Simulation summary

1. SnGeO4 (space group P21/c): HSE theoretical band gap E_g 3.14 eV